Calculated properties

Task: estimate the ωB97M-V//ωB97X-D3(BJ) result for dissociative ionization of gaseous LaS by electron impact to give La + S⁺ + 2 e⁻ (remark: not checked against measurements; includes a large, rough spin-orbit shift; an atom's spin-orbit lowering may be too small).
Answer: thermodynamic energy threshold E_thr at 0 K 15.99 eV

Q: What does transition-state theory on rev-vdW-DF2//r2SCAN+rVV10 give for the reaction N-H* + Hf(NO3)4 → N-Hf(NO3)3* + HNO3 on AlN(0001), with NH2 on three in four of the top Al atoms and NH3 on the rest (1.00 nm² cell, gas at 10 Pa) (remark: this method missed its lab check on sticking probabilities; a higher saddle may lie on the way; an upper limit; the polar slab has an unscreened field)?
A: The log10 of the reaction probability at 250 °C is -18.1.

Task: estimate the ωB97M-V//ωB97X-D3(BJ) result for the gas-phase dissociative ionization e⁻ + SnMe3(NHMe) → SnMe2(NHMe) + CH3⁺ + 2 e⁻ (remark: not checked against measurements).
Answer: thermodynamic energy threshold E_thr at 0 K 12.59 eV

Task: estimate the ωB97M-V without VV10//ωB97X-D3(BJ) result for gaseous InMe(iPr) (name: isopropyl(methyl)indium) (remark: not checked against measurements).
Answer: isotropic static electronic polarizability 15.6 Å^3

Q: What does binary-encounter-Bethe (BEB) theory on Hartree-Fock orbitals with an ωB97M-V threshold give for gaseous SiH2ClI (name: chloroiodosilane) (remark: not checked against measurements)?
A: The total electron ionization cross section at 70 eV is 11.9 Å², the total electron ionization cross section at 100 eV is 11.1 Å², the total electron ionization cross section at 200 eV is 8.20 Å², the total electron ionization cross section at 500 eV is 4.55 Å² and the total electron ionization cross section at 1000 eV is 2.69 Å².

Task: estimate the PBEsol result for Zr-doped BaTiO3 perovskite (3 Zr replacing Ti per 8 f.u.) (single SQS, zero stress, space group Cm, pseudocubic a ≤ b ≤ c) (remark: not checked against measurements; includes local shifts around the defects).
Answer: average a-axis polar displacement of titanium atoms 0.054 Å, site-averaged Ti polar displacement δb 0.133 Å and mean polar off-centring of titanium along the c axis 0.133 Å

Q: What does PBE0-D3(BJ)//ωB97X-D3(BJ) give for gaseous VEtCl3 (name: trichloro(ethyl)vanadium) (remark: not checked against measurements)?
A: The vertical ionization energy is 8.76 eV, the adiabatic ionisation potential (AIP) is 8.54 eV, the EA (vertical) is 2.74 eV, the adiabatic EA is 3.21 eV and the anion VDE is 3.64 eV.

Q: What does r2SCAN give for a Zn atom (bonded to 4 O; 3.72 Å from the defect) at interstitial H (charge -1; as H on metal; nearest metals Zn at 1.6 Å, Zn at 1.7 Å, Zn at 2.7 Å, Zn at 2.8 Å and In at 2.8 Å) in amorphous In-Zn oxide (In:Zn = 1:5) (remark: not checked against measurements; a learned potential made the glass; usually not the lowest form at this charge; without the cell's charged background, about 0.2 eV higher per unit of positive charge; with the core hole its sign may differ)?
A: The initial-state chemical shift of the Zn 1s binding energy from its mean in the defect-free film is -0.12 eV and the initial-state contribution to the Zn 1s binding energy shift, referenced to the same atom with no defect present is -0.37 eV.

Q: What does r2SCAN+rVV10//rev-vdW-DF2 give for SiBr4(ads) on TiSi2(021) (C49 structure, Si termination, a < c < b) (remark: the same calculation in rev-vdW-DF2 missed its lab check on binding energies)?
A: The harmonic-oscillator adsorption free energy at 10 Pa, 200 °C is 0.83 eV, the harmonic-oscillator adsorption free energy at 10 Pa, 300 °C is 1.08 eV and the harmonic-oscillator adsorption free energy at 10 Pa, 400 °C is 1.33 eV.

Q: What does RPBE//rev-vdW-DF2 give for the reaction Ti(N(CH3)2)2* → Ti(CH3NCH2)(N(CH3)2)* + H* on Si-terminated TiSi(210) (axes b < c < a) (remark: this method puts whole depositions too far uphill)?
A: The ΔE of reaction with adsorbates at infinite separation is 0.21 eV.

Task: estimate the rev-vdW-DF2 result for CH2OH adsorbed on Ru(0001) precovered with 1.9 (EtCp) per nm² (1.59 nm² cell).
Answer: net charge of the adsorbed species by Bader analysis -0.34 e, adsorption-induced work function change -0.12 eV and wavenumber of the stiffest harmonic adsorbate mode 3460 1/cm

Q: What does LDA give for Ca-substituted polar orthorhombic HfO2 with Ca on 3.12% of cation sites and 1.56% of the O sites vacant to compensate it ((001) film, -2% epitaxial strain, one Hf31CaO63 SQS supercell) (remark: not checked against measurements)?
A: The a-axis lattice parameter is 5.082 Å, the b is 4.881 Å and the c-axis length is 5.090 Å.

Task: estimate the transition-state theory on rev-vdW-DF2//r2SCAN+rVV10 result for MoO2Cl2 adsorbed on a full inhibitor layer of pyrrole (bound by pyrrole + OH* → C4H4N* + H2O; 2.7 per nm²) on a-Al2O3 with an OH site density of 7.2 sites/nm² (surface cell area 1.11 nm², p = 10 Pa) (remark: not checked against measurements; one patch of a glass that a learned potential made; the slab has a lower form; with estimated vibrations).
Answer: log10 of the equilibrium fractional coverage by the intact molecule at 400 °C, ignoring reactions -6.3

Q: What does r2SCAN+rVV10 give for the band of the symmetric Si-Cl stretch of Cl bonded to Si (mixed with the motion of the slab's own bonds; Si-Si stretch of Si bonded to three Cl and Si; one mode per cell) at the reacting site after the step SiHCl3(g) → SiCl3* + H* (at the two atoms of one dimer (bare Si and bare Si)) on Si(001)-2×1 surface without adsorbates (cell area 2.4 nm²) (remark: the product may have lower forms; less sure, as it couples to atoms that were held)?
A: The harmonic vibrational frequency is 375 1/cm and the ω_harm (D in place of H) is 373 1/cm.

Task: estimate the TASK result for a near-interface N dangling bond back-bonded to two Al and one Ga for SiO2 on polar Al0.25Ga0.75N faces (1.0 Å deep in Al0.25Ga0.75N, interface 2, N-face (000-1) Al0.25Ga0.75N/SiO2) (remark: one site in one model; the same calculation in HSE06 failed its lab check on Si and SiC).
Answer: (0/-1) charge transition level above the VBM of Al0.25Ga0.75N 1.32 eV

Q: What does r2SCAN-D4/SMD//B3LYP-D4 with no outer waters give for the aqueous equilibrium [Ce(H2O)9]⁴⁺ + H3SiO4⁻ ⇌ [Ce(H3SiO4)(H2O)7]³⁺ + 2 H2O (ligand, in any protonation state: silicate) (remark: the same calculation in ωB97M-V/SMD missed its lab check; the method's mean absolute error on like measurements is 8.8 log units)?
A: The common logarithm of the equilibrium binding constant at 25 °C is 24.7.

Q: What does PBE0-D3(BJ) give for the gas-phase reaction RhCp(C2H4)2 → RhCp(C2H4) + C2H4?
A: The shortest Rh-C bond to the ligand that leaves, measured in the reactant before dissociation is 2.106 Å, the upper end of the range of Rh–C distances to the leaving ligand in the optimized reactant structure is 2.109 Å, the total Wiberg-Mayer bond order to the leaving ligand is 1.07, the Σq_Bader over the atoms of the leaving ligand, reactant state is -0.14 e and the vertical bond dissociation energy, electronic energy only is 256 kJ mol⁻¹.

Task: estimate the ωB97M-V//ωB97X-D3(BJ) result for the gas-phase dissociation GeH2(OMe2)⁺ → GeH(OMe2) + H⁺ (remark: not checked against measurements).
Answer: reaction energy for dissociation at 0 K 9.10 eV

Task: estimate the r2SCAN result for a Zn atom (bonded to 4 O; 3.08 Å from the defect) at interstitial H (charge +1; as a hydroxyl; nearest metals Zn at 2.5 Å, Zn at 2.5 Å, In at 2.7 Å, Ga at 2.9 Å and Zn at 3.0 Å) in a-InGaZnO (In:Ga:Zn = 1:3:6) (remark: not checked against measurements; a learned potential made the glass; the structure isn't a minimum in HSE06; without the cell's charged background, about 0.2 eV higher per unit of positive charge; with the core hole its sign may differ).
Answer: initial-state chemical shift of the Zn 1s binding energy from its mean in the defect-free film 0.42 eV and initial-state contribution to the Zn 1s binding energy shift, referenced to the same atom with no defect present 0.06 eV

Task: estimate the BEEF-vdW on rev-vdW-DF2 geometries result for an ordered monolayer of the thiol C12H23F3S (R-SH → RS* + ½ H2, R = 12,12,12-trifluorododecyl) on clean Cu(111) (4.55 × 10¹⁴ molecules/cm², 1 per cell) (remark: this kind of calculation missed its lab check; without the metal adatoms that real thiolates bind; such changes were mostly too negative).
Answer: Φ_coated − Φ_uncoated 0.27 eV

Q: What does ωB97M-V//ωB97X-D3(BJ) give for the gas-phase dissociation ZrCl3(NHMe)⁺ → ZrCl2(NHMe)⁺ + Cl (remark: not checked against measurements)?
A: The reaction energy for dissociation at 0 K is 2.92 eV.

Q: What does r2SCAN give for an O atom (bonded to 1 In and 2 Zn; 3.10 Å from the defect) at an O vacancy (charge 0; the missing O was bonded to 2 Ga and 1 Zn; nearest metals Zn at 1.6 Å, Ga at 1.6 Å, Ga at 1.6 Å, Ga at 3.1 Å and Ga at 3.3 Å) in a-InGaZnO (In:Ga:Zn = 1:2:1) (remark: not checked against measurements; a learned potential made the glass; with the core hole its sign may differ)?
A: The initial-state chemical shift of the O 1s binding energy from its mean in the defect-free film is -0.22 eV and the initial-state contribution to the O 1s binding energy shift, referenced to the same atom with no defect present is 0.00 eV.

Task: estimate the r2SCAN+rVV10 result for wurtzite-type ZnO with magnesium on 50% of the cation sites, filling adjoining basal planes sequentially (Zn24Mg24O48 supercell, zero stress) (remark: this method missed its lab check).
Answer: ε∞ (E ⊥ c) 3.49 and high-frequency dielectric constant parallel to the c axis 3.42

Task: estimate the RPBE//rev-vdW-DF2 result for an adlayer of CH3O on Co/Si-terminated CoSi(100) (1.17 nm² cell) (remark: not checked against measurements).
Answer: mean formation energy per adsorbate at 0.9 per nm², referenced to CH4(g), H2O(g) and H2(g) 0.79 eV, mean formation energy per adsorbate at 2.6 per nm², referenced to CH4(g), H2O(g) and H2(g) 0.88 eV, mean formation energy per adsorbate at 5.1 per nm², referenced to CH4(g), H2O(g) and H2(g) 0.95 eV and mean formation energy per adsorbate at 6.0 per nm², referenced to CH4(g), H2O(g) and H2(g) 1.08 eV

Q: What does r2SCAN with a full core hole give for an O atom (neighbours Ga at 1.89 Å (which has 5 O), In at 2.16 Å (5 O), In at 2.22 Å (6 O), In at 2.25 Å (5 O); 3.89 Å from the defect) at an O vacancy (charge +2; the missing O was bonded to 1 In and 2 Ga; nearest metals Ga at 2.1 Å, In at 2.3 Å, Ga at 2.8 Å, In at 3.4 Å and Ga at 3.4 Å) in amorphous In-Ga-O with In:Ga = 3:1 (broadening width 1 eV, energies corrected to reproduce the experimental peak in ZnO) (remark: not checked against measurements; a learned potential made the glass; includes a lasting rearrangement of the glass)?
A: The O K-edge σ_abs at peak 1 of 4 is 0.96 Mb, the O K-edge XANES peak height (absolute cross section, 2nd of 4 peaks) is 0.83 Mb, the O K-edge NEXAFS cross section at the 3rd of 4 maxima is 0.81 Mb and the peak absorption cross section σ_peak at the oxygen K edge (4th peak out of 4) is 0.63 Mb.

Task: estimate the a collision-limit estimate on r2SCAN-D4//PBE0-D3(BJ) result for the gas-phase reaction GeBr3 → GeBr2 + Br (remark: not checked against measurements).
Answer: log10 of the upper-bound first-order rate constant (s⁻¹) in the high-pressure limit at 200 °C -1.7, log10 of the upper-bound first-order rate constant (s⁻¹) in the high-pressure limit at 300 °C 1.5 and log10 of the upper-bound first-order rate constant (s⁻¹) in the high-pressure limit at 400 °C 3.7

Task: estimate the DD-r2SCAN result for N(i) in β-Si3N4 (total magnetization (μB): 1 for q = -2, 0 for q = -3, metastable minimum for q = -2) (remark: one charge is never the lowest (negative U); an unsure charge correction; from an extrapolated curve; such barriers missed their lab check, and real ones can be far lower).
Answer: classical hole capture barrier at charge -3 from the configuration coordinate diagram 0.88 eV

Q: What does r2SCAN give for an O atom (bonded to 2 In and 1 Ga; to 3 In and 1 Ga without the defect; 2.28 Å from the defect) at interstitial H (charge -1; as a hydroxyl; nearest metals Ga at 2.4 Å, In at 2.4 Å, Zn at 2.5 Å, Zn at 2.7 Å and In at 3.1 Å) in a-InGaZnO (In:Ga:Zn = 2:2:1) (remark: such values missed their lab check; a learned potential made the glass; metals trap two of the electrons, and in HSE06 such forms are almost never as stable as charge +1; includes a lasting rearrangement of the glass)?
A: The ¹⁷O NMR quadrupolar coupling parameter C_Q is 3.71 MHz and the EFG asymmetry parameter η is 0.22.

Q: What does rev-vdW-DF2 give for NBN* → BN* + N* on Mo(321) (remark: this method missed its lab check)?
A: The energy barrier for the surface reaction from the adsorbed initial state is 0.92 eV.

Q: What does LAK on r2SCAN geometries give for an O atom (bonded to 1 In and 3 Zn; 2.92 Å from the defect) at an O vacancy holding two H (charge 0; as two H on metals; the missing O was bonded to 3 In; nearest metals In at 2.0 Å, In at 2.2 Å, In at 2.5 Å, Zn at 2.6 Å and In at 3.6 Å) in a-InGaZnO (In:Ga:Zn = 3:1:1) (remark: such values missed their lab check; a learned potential made the glass)?
A: The ¹⁷O NMR quadrupolar coupling parameter C_Q is 3.63 MHz.

Task: estimate the r2SCAN + Boltzmann transport with a constant relaxation time result for Li2La2Si3 [Cmcm] (at the r2SCAN equilibrium geometry, lattice constants ordered a < c < b) (remark: this method missed its lab check on Hall coefficients for a constant mean free path; the mean Hall coefficient's sign depends on the scattering that is assumed; so anisotropic that a polycrystal's value can lie far from the mean).
Answer: ordinary Hall coefficient R0 at 295 K in a weak field parallel to a (negative for electron-like carriers) -22.8 ×10⁻¹⁰ m³/C, normal Hall coefficient at 295 K (low field along b, negative for n-type conduction) 32.6 ×10⁻¹⁰ m³/C, RH (ordinary, B → 0, B ∥ c, T = 295 K, negative if electron-like) 30.9 ×10⁻¹⁰ m³/C and direction-averaged ordinary low-field Hall coefficient RH at 295 K (negative for electrons) 13.6 ×10⁻¹⁰ m³/C

Q: What does harmonic transition-state theory on RPBE//rev-vdW-DF2 give for Ir(211): cyclo[CH(CH3)CH2CH2CH2CH2]* → cyclo[C(CH3)CH2CH2CH2CH2]* + H*?
A: The 300 °C reverse rate constant per site at unit coverages, log10(k/s⁻¹) is 3.6 and the log10 γ at 300 °C, γ = reaction probability per gas-surface collision is -12.0.